Relaxed structures from a DFT study of RhCl3 adsorbed on Al/Rh-terminated RhAl(110) precovered with 3.0 CH3CH(CH2)CH3 per nm²

They can include metastable forms and reference structures, such as a clean host or a free molecule. Learned potentials proposed many of the starting structures, and made any amorphous part.

A slab (Al32C12Cl3H27Rh33), relaxed in rev-vdW-DF2 with the first 32 atoms held:
107
Lattice="10.3569 0 0 -3.4523 9.7646 0 0 0 25" pbc="T T F"
Rh 0.863 1.221 6
Al 3.452 1.221 6
Rh 6.042 1.221 6
Al 8.631 1.221 6
Al 0 3.662 6
Rh 2.589 3.662 6
Al 5.178 3.662 6
Rh 7.768 3.662 6
Rh -0.863 6.103 6
Al 1.726 6.103 6
Rh 4.315 6.103 6
Al 6.905 6.103 6
Al -1.726 8.544 6
Rh 0.863 8.544 6
Al 3.452 8.544 6
Rh 6.042 8.544 6
Al 0 0 8.114
Rh 2.589 0 8.114
Al 5.178 0 8.114
Rh 7.768 0 8.114
Rh -0.863 2.441 8.114
Al 1.726 2.441 8.114
Rh 4.315 2.441 8.114
Al 6.905 2.441 8.114
Al -1.726 4.882 8.114
Rh 0.863 4.882 8.114
Al 3.452 4.882 8.114
Rh 6.042 4.882 8.114
Rh -2.589 7.324 8.114
Al 0 7.324 8.114
Rh 2.589 7.324 8.114
Al 5.179 7.324 8.114
Rh 0.855 1.222 10.223
Al 3.433 1.232 10.248
Rh 6.032 1.226 10.177
Al 8.637 1.223 10.239
Rh 2.567 3.672 10.203
Al 5.179 3.666 10.241
Rh 7.786 3.656 10.189
Rh -0.841 6.094 10.175
Rh 4.336 6.094 10.186
Al 6.908 6.093 10.247
Al -1.743 8.54 10.239
Rh 0.85 8.549 10.199
Al 3.45 8.542 10.226
Rh 6.023 8.544 10.21
Al 0.011 3.668 10.289
Al 1.741 6.128 10.281
Rh 7.718 0.042 12.232
Rh 7.756 7.293 12.228
Rh 2.547 0.003 12.292
Al 5.134 0.024 12.34
Rh 9.474 2.428 12.317
Rh 4.312 2.457 12.253
Al 6.892 2.471 12.328
Al -1.714 4.888 12.349
Al 3.453 4.921 12.322
Rh 2.635 7.468 12.315
Rh 6.036 4.853 12.352
Rh 0.873 4.974 12.392
Al 0.021 7.336 12.353
Al 5.155 7.254 12.426
Al 6.836 9.671 12.426
Al 1.741 2.541 12.474
H 4.221 2.644 14.267
C 3.811 7.509 14.269
Rh 0.868 1.194 14.357
H 4.693 6.843 14.435
H 4.372 9.648 14.354
C 6.259 4.717 14.549
C 1.148 4.968 14.578
H -1.456 6.209 14.649
Cl 9.151 2.336 14.701
H 3.009 6.926 14.749
Cl -0.698 9.578 14.678
H 7.123 4.075 14.798
H 2.233 4.915 14.767
H 6.568 5.736 14.827
H 0.743 3.996 14.893
H 0.864 7.063 15.11
C 4.084 8.811 15.057
H 4.209 4.919 15.229
H 1.991 9.453 15.164
C 4.681 2.833 15.282
H 5.544 2.161 15.391
C 5.091 4.286 15.44
C 0.57 6.064 15.489
H 6.184 8.323 15.454
C -0.95 6.023 15.617
C 2.857 9.282 15.825
H 3.897 2.527 15.993
H -1.279 5.04 15.991
C 5.271 8.617 16.002
H -1.311 6.801 16.308
H 6.52 0.453 16.363
Cl 1.067 1.508 16.641
H 2.561 8.524 16.569
H 5.504 9.536 16.558
H 5.039 7.819 16.729
C 5.485 4.524 16.912
C 1.19 5.892 16.889
H 2.288 5.967 16.857
H 5.775 5.572 17.082
H 6.343 3.889 17.187
H 0.936 4.9 17.297
H 4.65 4.281 17.586
H 0.812 6.658 17.585

A slab (Al32C12Cl3H27Rh33), relaxed in rev-vdW-DF2 with the first 32 atoms held:
107
Lattice="10.3569 0 0 -3.4523 9.7646 0 0 0 25" pbc="T T F"
Rh 0.863 1.221 6
Al 3.452 1.221 6
Rh 6.042 1.221 6
Al 8.631 1.221 6
Al 0 3.662 6
Rh 2.589 3.662 6
Al 5.178 3.662 6
Rh 7.768 3.662 6
Rh -0.863 6.103 6
Al 1.726 6.103 6
Rh 4.315 6.103 6
Al 6.905 6.103 6
Al -1.726 8.544 6
Rh 0.863 8.544 6
Al 3.452 8.544 6
Rh 6.042 8.544 6
Al 0 0 8.114
Rh 2.589 0 8.114
Al 5.178 0 8.114
Rh 7.768 0 8.114
Rh -0.863 2.441 8.114
Al 1.726 2.441 8.114
Rh 4.315 2.441 8.114
Al 6.905 2.441 8.114
Al -1.726 4.882 8.114
Rh 0.863 4.882 8.114
Al 3.452 4.882 8.114
Rh 6.042 4.882 8.114
Rh -2.589 7.324 8.114
Al 0 7.324 8.114
Rh 2.589 7.324 8.114
Al 5.179 7.324 8.114
Rh 0.853 1.225 10.22
Al 3.432 1.234 10.239
Rh 6.033 1.23 10.17
Al 8.637 1.223 10.242
Rh 2.568 3.669 10.197
Al 5.181 3.669 10.239
Rh 7.788 3.655 10.187
Rh -0.847 6.094 10.17
Rh 4.337 6.1 10.206
Al -1.75 8.539 10.234
Al 3.456 8.539 10.226
Rh 6.016 8.541 10.226
Rh 0.847 8.555 10.196
Al 0.01 3.669 10.287
Al 1.738 6.126 10.269
Al 6.899 6.094 10.254
Rh 7.695 0.061 12.23
Rh 4.309 2.458 12.244
Rh 7.75 7.295 12.229
Rh 2.542 0.008 12.277
Al 5.129 0.038 12.32
Rh 9.477 2.436 12.326
Al 6.896 2.475 12.33
Al -1.718 4.89 12.349
Al 3.451 4.907 12.322
Al -0.008 7.334 12.342
Rh 2.571 7.455 12.276
Rh 6.034 4.841 12.355
Rh 0.873 4.985 12.374
Al 6.84 9.685 12.414
Al 1.748 2.552 12.47
Al 5.152 7.244 12.549
Rh 0.955 1.185 14.348
H 4.344 2.515 14.272
H 2.834 7.429 14.32
C 3.958 7.51 14.276
H 4.531 9.629 14.392
C 6.314 4.674 14.548
C 1.26 4.984 14.548
Cl 9.249 2.333 14.713
H 2.352 4.978 14.712
H -1.376 6.154 14.688
Cl -0.61 9.546 14.655
H 7.234 4.104 14.771
H 6.54 5.714 14.829
H 4.27 6.591 14.802
H 0.908 3.995 14.877
H 0.931 7.066 15.108
H 6.49 8.223 15.137
C 4.362 8.76 15.092
H 5.767 2.038 15.28
C 4.867 2.673 15.26
H 4.284 4.723 15.316
C 5.212 4.137 15.464
C 0.672 6.055 15.482
H 2.309 9.372 15.55
C -0.844 5.979 15.644
C 5.673 8.504 15.828
H 4.148 2.298 16.005
H -1.142 4.989 16.023
C 3.266 9.19 16.067
H -1.206 6.748 16.346
H 6.004 9.385 16.395
H 5.538 7.669 16.536
H 7.002 0.347 16.599
Cl 1.226 1.585 16.614
H 2.426 5.987 16.801
H 3.097 8.402 16.819
C 5.653 4.339 16.928
C 1.331 5.889 16.865
H 6.553 3.74 17.145
H 5.896 5.393 17.129
H 1.105 4.892 17.276
H 4.858 4.028 17.623
H 0.959 6.648 17.573

A slab (Al32C12Cl3H27Rh33), relaxed in rev-vdW-DF2 with the first 32 atoms held:
107
Lattice="10.3569 0 0 -3.4523 9.7646 0 0 0 25" pbc="T T F"
Rh 0.863 1.221 6
Al 3.452 1.221 6
Rh 6.042 1.221 6
Al 8.631 1.221 6
Al 0 3.662 6
Rh 2.589 3.662 6
Al 5.178 3.662 6
Rh 7.768 3.662 6
Rh -0.863 6.103 6
Al 1.726 6.103 6
Rh 4.315 6.103 6
Al 6.905 6.103 6
Al -1.726 8.544 6
Rh 0.863 8.544 6
Al 3.452 8.544 6
Rh 6.042 8.544 6
Al 0 0 8.114
Rh 2.589 0 8.114
Al 5.178 0 8.114
Rh 7.768 0 8.114
Rh -0.863 2.441 8.114
Al 1.726 2.441 8.114
Rh 4.315 2.441 8.114
Al 6.905 2.441 8.114
Al -1.726 4.882 8.114
Rh 0.863 4.882 8.114
Al 3.452 4.882 8.114
Rh 6.042 4.882 8.114
Rh -2.589 7.324 8.114
Al 0 7.324 8.114
Rh 2.589 7.324 8.114
Al 5.179 7.324 8.114
Rh 0.871 1.212 10.218
Rh 6.026 1.231 10.173
Al 8.631 1.195 10.229
Al 0.02 3.648 10.233
Rh 2.603 3.645 10.196
Rh 7.785 3.651 10.192
Rh -0.85 6.1 10.172
Al 1.734 6.106 10.24
Rh 4.304 6.122 10.211
Al 6.901 6.109 10.223
Rh 6.048 8.52 10.227
Al -1.724 8.553 10.244
Rh 0.851 8.557 10.189
Al 3.459 1.232 10.285
Al 5.198 3.68 10.265
Al 3.445 8.532 10.257
Rh 0.885 4.873 12.24
Rh -2.502 7.281 12.233
Rh 4.294 9.734 12.228
Rh -0.841 2.397 12.26
Al 6.921 2.433 12.341
Al -1.664 4.851 12.319
Al 3.482 4.88 12.333
Rh 6.184 4.905 12.266
Rh -0.849 9.751 12.329
Al 5.186 0.003 12.352
Rh 4.418 2.493 12.365
Al 0.036 7.326 12.351
Rh 2.545 7.295 12.365
Al 6.854 9.681 12.416
Al 1.813 2.487 12.454
Al 5.107 7.272 12.555
H 0.993 4.894 14.285
H 6.175 5.173 14.267
C 5.785 6.235 14.261
Rh 0.731 1.342 14.351
H 7.519 7.58 14.358
C 4.157 3.058 14.49
Cl 9.097 2.617 14.628
H 3.819 4.11 14.601
C 2.263 7.482 14.559
Cl -0.911 9.621 14.718
H 6.11 0.959 14.785
H 3.297 2.456 14.827
H 4.841 6.124 14.825
H 2.263 8.557 14.788
H 0.135 7.174 14.919
H 3.211 7.097 14.966
C 6.8 7.075 15.07
H 6.203 3.423 15.151
H 5.482 8.826 15.16
C 1.118 5.313 15.325
C 1.11 6.831 15.333
C 5.309 2.87 15.496
H 8.191 5.43 15.458
C 5.716 1.415 15.711
H 2.068 4.905 15.705
C 6.07 8.176 15.834
H 0.3 4.879 15.917
H 4.853 0.821 16.047
C 7.654 6.222 16.008
H 6.765 8.814 16.397
H 6.513 1.337 16.467
H -1.957 6.842 16.529
H 5.364 7.718 16.548
Cl 0.967 1.688 16.627
H 4.626 4.542 16.744
C 4.873 3.473 16.844
H 7.02 5.737 16.768
C 1.166 7.318 16.794
H 1.078 8.412 16.855
H 3.978 2.953 17.223
H 2.124 7.025 17.255
H 0.356 6.873 17.392
H 5.673 3.377 17.595

A slab (Al32C12Cl3H27Rh33), relaxed in rev-vdW-DF2 with the first 32 atoms held:
107
Lattice="10.3569 0 0 -3.4523 9.7646 0 0 0 25" pbc="T T F"
Rh 0.863 1.221 6
Al 3.452 1.221 6
Rh 6.042 1.221 6
Al 8.631 1.221 6
Al 0 3.662 6
Rh 2.589 3.662 6
Al 5.178 3.662 6
Rh 7.768 3.662 6
Rh -0.863 6.103 6
Al 1.726 6.103 6
Rh 4.315 6.103 6
Al 6.905 6.103 6
Al -1.726 8.544 6
Rh 0.863 8.544 6
Al 3.452 8.544 6
Rh 6.042 8.544 6
Al 0 0 8.114
Rh 2.589 0 8.114
Al 5.178 0 8.114
Rh 7.768 0 8.114
Rh -0.863 2.441 8.114
Al 1.726 2.441 8.114
Rh 4.315 2.441 8.114
Al 6.905 2.441 8.114
Al -1.726 4.882 8.114
Rh 0.863 4.882 8.114
Al 3.452 4.882 8.114
Rh 6.042 4.882 8.114
Rh -2.589 7.324 8.114
Al 0 7.324 8.114
Rh 2.589 7.324 8.114
Al 5.179 7.324 8.114
Rh 0.846 1.211 10.211
Al 3.452 1.221 10.239
Rh 6.018 1.235 10.224
Al -0.004 3.641 10.247
Rh 2.6 3.658 10.177
Rh 7.767 3.659 10.212
Rh -0.874 6.11 10.185
Al 1.73 6.089 10.221
Rh 4.335 6.082 10.188
Rh 0.905 8.536 10.185
Al 3.448 8.537 10.229
Al -1.726 8.56 10.22
Rh 6.048 8.557 10.195
Al 8.635 1.214 10.277
Al 5.176 3.66 10.303
Al 6.909 6.1 10.268
Rh 0.876 4.876 12.219
Rh 4.351 9.644 12.238
Rh -0.814 9.746 12.199
Rh -0.789 2.382 12.335
Al 1.743 2.422 12.343
Al -1.684 4.952 12.333
Rh 2.55 7.244 12.285
Al 0.051 7.334 12.31
Al 5.209 7.309 12.279
Rh -2.489 7.363 12.27
Rh 4.223 2.42 12.383
Al 6.853 2.398 12.357
Al 3.436 4.893 12.405
Rh 6.003 4.929 12.364
Al 5.152 0.036 12.499
Al 6.86 9.706 12.69
Rh 7.83 3.673 14.095
H -2.108 7.821 14.219
H 0.543 5.22 14.338
C 3.025 6.47 14.326
Cl 6.584 0.088 14.383
C -2.805 8.704 14.398
H 3.499 5.482 14.545
C 4.088 2.486 14.602
H 3.831 7.182 14.57
Cl -0.665 2.49 14.795
H 3.914 3.556 14.771
Cl 6.091 5.004 14.826
H -2.078 9.442 14.772
H 0.079 9.461 14.78
H 5.129 2.3 14.904
H 1.301 7.531 15.082
H 2.107 1.767 15.16
H 5.848 7.598 15.169
C 1.882 6.63 15.343
C 0.956 5.427 15.359
C 3.15 1.716 15.536
C 6.657 8.234 15.572
H 8.793 0.213 15.748
C 3.537 0.255 15.735
H 1.479 4.514 15.679
H 0.082 5.571 16.014
H -2.325 6.575 16.019
H 4.553 0.186 16.155
C 6.021 9.377 16.358
H -0.602 9.511 16.428
C 7.495 7.381 16.538
C 2.48 6.859 16.741
H 10.248 0.285 16.762
H 3.095 7.771 16.759
C 3.172 2.404 16.915
H 2.873 3.46 16.851
H 3.118 6.009 17.036
H -2.122 8.015 17.054
H 5.453 8.973 17.212
H 4.189 2.369 17.34
H 6.856 6.918 17.307
H 1.684 6.966 17.495
H 2.49 1.898 17.617

A slab (Al32C12Cl3H27Rh33), relaxed in rev-vdW-DF2 with the first 32 atoms held:
107
Lattice="10.3569 0 0 -3.4523 9.7646 0 0 0 25" pbc="T T F"
Rh 0.863 1.221 6
Al 3.452 1.221 6
Rh 6.042 1.221 6
Al 8.631 1.221 6
Al 0 3.662 6
Rh 2.589 3.662 6
Al 5.178 3.662 6
Rh 7.768 3.662 6
Rh -0.863 6.103 6
Al 1.726 6.103 6
Rh 4.315 6.103 6
Al 6.905 6.103 6
Al -1.726 8.544 6
Rh 0.863 8.544 6
Al 3.452 8.544 6
Rh 6.042 8.544 6
Al 0 0 8.114
Rh 2.589 0 8.114
Al 5.178 0 8.114
Rh 7.768 0 8.114
Rh -0.863 2.441 8.114
Al 1.726 2.441 8.114
Rh 4.315 2.441 8.114
Al 6.905 2.441 8.114
Al -1.726 4.882 8.114
Rh 0.863 4.882 8.114
Al 3.452 4.882 8.114
Rh 6.042 4.882 8.114
Rh -2.589 7.324 8.114
Al 0 7.324 8.114
Rh 2.589 7.324 8.114
Al 5.179 7.324 8.114
Rh 0.863 1.218 10.194
Rh 6.058 1.208 10.175
Al 0.008 3.656 10.225
Rh 2.611 3.651 10.152
Al 5.187 3.661 10.224
Rh 7.777 3.685 10.21
Rh -0.857 6.096 10.214
Al 1.727 6.104 10.226
Rh 4.304 6.118 10.19
Rh 0.843 8.54 10.213
Rh 6.026 8.554 10.2
Al 3.453 1.209 10.252
Al 8.639 1.217 10.274
Al 6.9 6.104 10.27
Al -1.733 8.536 10.278
Al 3.448 8.543 10.277
Rh 4.349 2.413 12.208
Rh 0.976 4.802 12.191
Rh -0.765 2.435 12.28
Al 6.945 2.4 12.319
Rh 6.015 4.764 12.314
Rh 2.614 7.251 12.285
Rh 7.711 7.333 12.283
Rh 4.33 9.739 12.349
Al 0.012 0.016 12.414
Al 1.791 2.381 12.385
Al 3.508 4.877 12.378
Al -0.049 7.31 12.445
Al 5.168 7.284 12.403
Rh -0.856 9.741 12.381
Al 1.73 9.76 12.373
Al 8.592 4.923 12.47
C 6.908 0.505 14.337
C 4.997 4.51 14.323
H 5.801 0.355 14.419
H 4.716 3.441 14.439
Rh -0.177 5.645 14.372
Cl -1.19 3.509 14.508
H 4.042 5.063 14.528
Cl 1.551 7.253 14.547
H 7.001 1.591 14.574
H 2.193 2.802 14.627
C -1.119 9.63 14.584
H 6.722 6.763 14.769
H -0.643 8.668 14.812
H -2.187 9.478 14.813
H 6.144 9.718 14.944
H 3.931 1.145 15.308
H 6.9 4.341 15.324
H 4.014 8.418 15.269
C 5.941 4.852 15.497
C 4.055 9.491 15.524
C 2.875 0.921 15.555
C 2.089 2.226 15.57
H 1.015 2.043 15.73
C 6.212 6.342 15.658
C 8.951 0.109 15.824
H 5.267 6.891 15.809
H 9.024 1.171 16.11
H 2.437 2.906 16.363
H 6.868 6.53 16.521
H 5.905 9.269 16.648
H 2.158 9.388 16.616
H 5.169 3.204 16.722
Cl -0.449 5.827 16.675
C 5.339 4.29 16.796
C 3.195 9.715 16.776
C 2.833 0.309 16.97
H 4.373 4.771 17.022
H -0.097 9.107 17.011
H 6.637 1.018 17.054
H 1.789 0.133 17.277
H 6.018 4.471 17.643
H 3.598 9.15 17.631
H 3.291 0.99 17.705

A slab (Al32C12H27Rh32), relaxed in rev-vdW-DF2 with the first 32 atoms held:
103
Lattice="10.3569 0 0 -3.4523 9.7646 0 0 0 25" pbc="T T F"
Rh 0.863 1.221 6
Al 3.452 1.221 6
Rh 6.042 1.221 6
Al 8.631 1.221 6
Al 0 3.662 6
Rh 2.589 3.662 6
Al 5.178 3.662 6
Rh 7.768 3.662 6
Rh -0.863 6.103 6
Al 1.726 6.103 6
Rh 4.315 6.103 6
Al 6.905 6.103 6
Al -1.726 8.544 6
Rh 0.863 8.544 6
Al 3.452 8.544 6
Rh 6.042 8.544 6
Al 0 0 8.114
Rh 2.589 0 8.114
Al 5.178 0 8.114
Rh 7.768 0 8.114
Rh -0.863 2.441 8.114
Al 1.726 2.441 8.114
Rh 4.315 2.441 8.114
Al 6.905 2.441 8.114
Al -1.726 4.882 8.114
Rh 0.863 4.882 8.114
Al 3.452 4.882 8.114
Rh 6.042 4.882 8.114
Rh -2.589 7.324 8.114
Al 0 7.324 8.114
Rh 2.589 7.324 8.114
Al 5.179 7.324 8.114
Rh 0.861 1.221 10.171
Al 3.444 1.219 10.237
Rh 6.038 1.226 10.185
Al 8.633 1.231 10.241
Rh 2.566 3.673 10.186
Rh 7.756 3.676 10.177
Rh -0.842 6.088 10.189
Rh 4.334 6.103 10.207
Al -1.734 8.536 10.235
Rh 0.872 8.531 10.191
Al 3.458 8.542 10.24
Rh 6.016 8.544 10.219
Al -0.004 3.664 10.261
Al 5.176 3.666 10.254
Al 1.729 6.112 10.301
Al 6.901 6.105 10.279
Rh -0.865 2.447 12.245
Rh -2.591 7.343 12.247
Rh -0.884 9.759 12.243
Rh 7.71 0.071 12.254
Rh 4.287 2.441 12.251
Al 3.437 4.89 12.32
Rh 2.588 7.432 12.302
Al -0.001 0.012 12.377
Al 5.11 0.031 12.37
Al 1.713 2.424 12.384
Al 6.915 2.476 12.376
Rh 6.019 4.845 12.382
Al -1.73 4.894 12.385
Rh 0.842 4.869 12.413
Al -0.007 7.323 12.412
Al 5.185 7.276 12.543
H 2.915 7.417 14.35
C 4.031 7.583 14.299
H 4.353 2.489 14.367
H 4.405 9.761 14.35
C 0.996 4.672 14.604
C 6.191 4.718 14.584
H 7.071 4.105 14.85
H 2.056 4.444 14.8
H -1.498 6.041 14.81
H 0.434 3.77 14.905
H 6.464 5.75 14.855
H 4.406 6.711 14.861
H 0.879 6.801 15.06
H 6.506 8.528 15.064
C 4.343 8.887 15.068
H 4.107 4.806 15.19
C 4.727 2.773 15.385
C 5.029 4.26 15.473
C 0.569 5.839 15.513
H 5.63 2.171 15.577
H 2.26 9.335 15.559
C -0.937 5.883 15.749
C 5.698 8.801 15.765
H 3.942 2.464 16.093
C 3.235 9.226 16.065
H -1.286 4.936 16.196
H 5.966 9.759 16.237
H -1.217 6.705 16.426
H 6.9 0.399 16.603
H 5.668 8.027 16.551
H 2.391 5.755 16.729
H 3.141 8.418 16.809
C 5.347 4.62 16.936
C 1.299 5.719 16.862
H 5.525 5.7 17.053
H 6.256 4.094 17.271
H 1.049 4.762 17.351
H 1.01 6.534 17.545
H 4.521 4.333 17.607
